clean ruthenium (0001) surface, reaction RuO4 → RuO3* + O* at a full inhibitor layer of 1-hexyne (bound by BuCCH → C6H9* + ½ H2; 6.3 per nm²), 1.57 nm² cell / r2SCAN+rVV10 (remark: not checked against measurements; other bonds change too) / ΔEr for forming the adsorbed products from the non-interacting reactants -0.44 eV
Si(100)-(2×1), with one H on each dimer atom, carrying the product of Si-H* + Ru(EtCp)(dmpd) → Si-Ru(EtCp)* + Hdmpd, reaction Ru(EtCp)* + H2 → RuH* + EtCpH, 1.18 nm² cell, gas at 10 Pa / transition-state theory on rev-vdW-DF2//r2SCAN+rVV10 (remark: not checked against measurements; other bonds change too; the reference surface relaxed to a lower form) / EA (Arrhenius) for volatile product desorption at 250 °C 2.28 eV / log10 k_des (k_des in s⁻¹) for the gaseous product at 250 °C -3.1
AlN(0001), with NH2 on three in four of the top Al atoms and NH3 on the rest, carrying the product of N-H* + Ru(cymene)(chd) → N-Ru(cymene)(chd·H)*, reaction Ru(cymene)(chd·H)* + H2 → RuH(cymene)* + chd·H2, 1.00 nm² cell, gas at 10 Pa / transition-state theory on optB88-vdW//r2SCAN+rVV10 (remark: not checked against measurements; a higher saddle may lie on the way; a lower path may exist; the polar slab has an unscreened field; the precursor's own reaction is doubtful; with estimated vibrations) / common logarithm of the net per-site reaction rate in s⁻¹ at 150 °C, competition from other reactions ignored -8.6 / common logarithm of the net per-site reaction rate in s⁻¹ at 250 °C, competition from other reactions ignored -6.0 / common logarithm of the net per-site reaction rate in s⁻¹ at 350 °C, competition from other reactions ignored -4.2 / common logarithm of the net per-site reaction rate in s⁻¹ at 450 °C, competition from other reactions ignored -2.9
clean cobalt (0001) surface, reaction C4H7O* + H2 → butanal + H* at a full inhibitor layer of butanal (bound by butanal → C4H7O* + ½ H2; 6.1 per nm²), 1.47 nm² cell, gas at 10 Pa / transition-state theory on r2SCAN+rVV10 (remark: this method missed its lab check on layers' densities and losses; a higher saddle may lie on the way; an upper limit; the reference surface relaxed to a lower form; the surface rearranged as it relaxed) / log10 of the reactive sticking probability at 250 °C -7.5